Computed values

scalar-relativistic MP2 run on rubidium–barium neutral-atom pair in isolation, energies in the center-of-mass system, collision at zero impact parameter, lowest state found (remark: not checked against measurements) finished: internuclear separation at closest approach for E = 1 eV = 3.300 Å, internuclear separation at closest approach for E = 3 eV = 2.574 Å, internuclear separation at closest approach for E = 10 eV = 2.056 Å, internuclear separation at closest approach for E = 30 eV = 1.674 Å, internuclear separation at closest approach for E = 100 eV = 1.294 Å, internuclear separation at closest approach for E = 300 eV = 0.976 Å
scalar-relativistic PBE0 run on an isolated pair of neutral Sc and Mo atoms, lowest electronic state found, head-on collision, by centre-of-mass energy (remark: not checked against measurements) finished: internuclear separation at closest approach for E = 1 eV = 1.704 Å, internuclear separation at closest approach for E = 3 eV = 1.619 Å, internuclear separation at closest approach for E = 10 eV = 1.455 Å, internuclear separation at closest approach for E = 30 eV = 1.265 Å, internuclear separation at closest approach for E = 100 eV = 1.022 Å, internuclear separation at closest approach for E = 300 eV = 0.803 Å
scalar-relativistic LDA run on rubidium–molybdenum neutral-atom pair in isolation, energies in the center-of-mass system, collision at zero impact parameter, lowest state found (remark: not checked against measurements) finished: internuclear separation at closest approach for E = 1000 eV = 0.645 Å, internuclear separation at closest approach for E = 3000 eV = 0.4626 Å
scalar-relativistic LDA run on an isolated pair of neutral Sb and Au atoms, lowest electronic state found, head-on collision, by centre-of-mass energy (remark: not checked against measurements) finished: internuclear separation at closest approach for E = 1000 eV = 0.765 Å, internuclear separation at closest approach for E = 3000 eV = 0.563 Å
scalar-relativistic Hartree-Fock run on boron–oxygen neutral-atom pair in isolation, energies in the center-of-mass system, collision at zero impact parameter, lowest state found (remark: not checked against measurements) finished: internuclear separation at closest approach for E = 1000 eV = 0.1997 Å, internuclear separation at closest approach for E = 3000 eV = 0.1054 Å
scalar-relativistic LDA run on chlorine–mercury neutral-atom pair in isolation, energies in the center-of-mass system, collision at zero impact parameter, lowest state found (remark: not checked against measurements) finished: internuclear separation at closest approach for E = 1000 eV = 0.613 Å, internuclear separation at closest approach for E = 3000 eV = 0.4302 Å
scalar-relativistic MP2 run on iodine–mercury neutral-atom pair in isolation, energies in the center-of-mass system, collision at zero impact parameter, lowest state found (remark: not checked against measurements) finished: internuclear separation at closest approach for E = 1000 eV = 0.782 Å, internuclear separation at closest approach for E = 3000 eV = 0.574 Å
scalar-relativistic r2SCAN run on manganese–bismuth neutral-atom pair in isolation, energies in the center-of-mass system, collision at zero impact parameter, lowest state found (remark: not checked against measurements; lacks spin-orbit coupling, which matters here) finished: internuclear separation at closest approach for E = 1 eV = 2.042 Å, internuclear separation at closest approach for E = 3 eV = 1.919 Å, internuclear separation at closest approach for E = 10 eV = 1.705 Å, internuclear separation at closest approach for E = 30 eV = 1.456 Å, internuclear separation at closest approach for E = 100 eV = 1.166 Å, internuclear separation at closest approach for E = 300 eV = 0.904 Å
scalar-relativistic ωB97M-V run on an isolated pair of neutral B and Na atoms, lowest electronic state found, head-on collision, by centre-of-mass energy (remark: not checked against measurements) finished: internuclear separation at closest approach for E = 1000 eV = 0.2343 Å, internuclear separation at closest approach for E = 3000 eV = 0.1268 Å
scalar-relativistic CCSD(T) run on an isolated pair of neutral Sc and Ti atoms, lowest electronic state found, head-on collision, by centre-of-mass energy (remark: not checked against measurements) finished: internuclear separation at closest approach for E = 1 eV = 1.761 Å, internuclear separation at closest approach for E = 3 eV = 1.628 Å, internuclear separation at closest approach for E = 10 eV = 1.425 Å, internuclear separation at closest approach for E = 30 eV = 1.201 Å, internuclear separation at closest approach for E = 100 eV = 0.930 Å, internuclear separation at closest approach for E = 300 eV = 0.705 Å
scalar-relativistic MP2 run on manganese–nickel neutral-atom pair in isolation, energies in the center-of-mass system, collision at zero impact parameter, lowest state found (remark: not checked against measurements) finished: internuclear separation at closest approach for E = 100 eV = 0.916 Å, internuclear separation at closest approach for E = 300 eV = 0.712 Å, internuclear separation at closest approach for E = 3000 eV = 0.3649 Å
scalar-relativistic ωB97M-V run on phosphorus–thallium neutral-atom pair in isolation, energies in the center-of-mass system, collision at zero impact parameter, lowest state found (remark: not checked against measurements; lacks spin-orbit coupling, which matters here) finished: internuclear separation at closest approach for E = 1 eV = 1.932 Å, internuclear separation at closest approach for E = 3 eV = 1.798 Å, internuclear separation at closest approach for E = 10 eV = 1.588 Å, internuclear separation at closest approach for E = 30 eV = 1.352 Å, internuclear separation at closest approach for E = 100 eV = 1.074 Å
scalar-relativistic r2SCAN run on an isolated pair of neutral Li and K atoms, lowest electronic state found, head-on collision, by centre-of-mass energy (remark: not checked against measurements) finished: internuclear separation at closest approach for E = 1 eV = 2.083 Å, internuclear separation at closest approach for E = 3 eV = 1.660 Å, internuclear separation at closest approach for E = 10 eV = 1.266 Å, internuclear separation at closest approach for E = 30 eV = 0.967 Å, internuclear separation at closest approach for E = 100 eV = 0.639 Å, internuclear separation at closest approach for E = 300 eV = 0.4176 Å
scalar-relativistic PBE0 run on an isolated pair of neutral P and Ga atoms, lowest electronic state found, head-on collision, by centre-of-mass energy (remark: not checked against measurements) finished: internuclear separation at closest approach for E = 1000 eV = 0.4841 Å, internuclear separation at closest approach for E = 3000 eV = 0.322 Å
scalar-relativistic LDA run on chlorine–tungsten neutral-atom pair in isolation, energies in the center-of-mass system, collision at zero impact parameter, lowest state found (remark: not checked against measurements; lacks spin-orbit coupling, which matters here) finished: internuclear separation at closest approach for E = 1 eV = 1.670 Å, internuclear separation at closest approach for E = 3 eV = 1.616 Å, internuclear separation at closest approach for E = 10 eV = 1.490 Å, internuclear separation at closest approach for E = 30 eV = 1.304 Å, internuclear separation at closest approach for E = 100 eV = 1.053 Å
scalar-relativistic Hartree-Fock run on chlorine–tellurium neutral-atom pair in isolation, energies in the center-of-mass system, collision at zero impact parameter, lowest state found (remark: not checked against measurements) finished: internuclear separation at closest approach for E = 1 eV = 1.929 Å, internuclear separation at closest approach for E = 3 eV = 1.830 Å, internuclear separation at closest approach for E = 10 eV = 1.645 Å, internuclear separation at closest approach for E = 30 eV = 1.420 Å, internuclear separation at closest approach for E = 100 eV = 1.123 Å, internuclear separation at closest approach for E = 300 eV = 0.840 Å
scalar-relativistic CCSD(T) run on boron–titanium neutral-atom pair in isolation, energies in the center-of-mass system, collision at zero impact parameter, lowest state found (remark: not checked against measurements; less sure, as one determinant describes the pair poorly) finished: internuclear separation at closest approach for E = 30 eV = 0.918 Å
scalar-relativistic MP2 run on chromium–selenium neutral-atom pair in isolation, energies in the center-of-mass system, collision at zero impact parameter, lowest state found (remark: not checked against measurements) finished: internuclear separation at closest approach for E = 1 eV = 1.732 Å, internuclear separation at closest approach for E = 3 eV = 1.651 Å, internuclear separation at closest approach for E = 10 eV = 1.483 Å, internuclear separation at closest approach for E = 30 eV = 1.277 Å, internuclear separation at closest approach for E = 100 eV = 1.015 Å, internuclear separation at closest approach for E = 300 eV = 0.786 Å
scalar-relativistic ωB97M-V run on an isolated pair of neutral Ru and I atoms, lowest electronic state found, head-on collision, by centre-of-mass energy (remark: not checked against measurements) finished: internuclear separation at closest approach for E = 1000 eV = 0.715 Å, internuclear separation at closest approach for E = 3000 eV = 0.515 Å
scalar-relativistic LDA run on hydrogen–potassium neutral-atom pair in isolation, energies in the center-of-mass system, collision at zero impact parameter, lowest state found (remark: not checked against measurements) finished: internuclear separation at closest approach for E = 1000 eV = 0.1303 Å, internuclear separation at closest approach for E = 3000 eV = 0.0615 Å
scalar-relativistic r2SCAN run on sodium–sulfur neutral-atom pair in isolation, energies in the center-of-mass system, collision at zero impact parameter, lowest state found (remark: not checked against measurements) finished: internuclear separation at closest approach for E = 1000 eV = 0.3726 Å, internuclear separation at closest approach for E = 3000 eV = 0.2286 Å
scalar-relativistic PBE0 run on argon–gold neutral-atom pair in isolation, energies in the center-of-mass system, collision at zero impact parameter, lowest state found (remark: not checked against measurements) finished: internuclear separation at closest approach for E = 1 eV = 2.220 Å, internuclear separation at closest approach for E = 3 eV = 1.931 Å, internuclear separation at closest approach for E = 10 eV = 1.641 Å, internuclear separation at closest approach for E = 30 eV = 1.381 Å, internuclear separation at closest approach for E = 100 eV = 1.094 Å, internuclear separation at closest approach for E = 300 eV = 0.854 Å
scalar-relativistic PBE0 run on vanadium–lead neutral-atom pair in isolation, energies in the center-of-mass system, collision at zero impact parameter, lowest state found (remark: not checked against measurements) finished: internuclear separation at closest approach for E = 300 eV = 0.893 Å, internuclear separation at closest approach for E = 1000 eV = 0.654 Å, internuclear separation at closest approach for E = 3000 eV = 0.4683 Å
scalar-relativistic CCSD(T) run on scandium–niobium neutral-atom pair in isolation, energies in the center-of-mass system, collision at zero impact parameter, lowest state found (remark: not checked against measurements) finished: internuclear separation at closest approach for E = 1 eV = 1.737 Å, internuclear separation at closest approach for E = 3 eV = 1.647 Å, internuclear separation at closest approach for E = 10 eV = 1.487 Å, internuclear separation at closest approach for E = 30 eV = 1.291 Å, internuclear separation at closest approach for E = 100 eV = 1.036 Å, internuclear separation at closest approach for E = 300 eV = 0.807 Å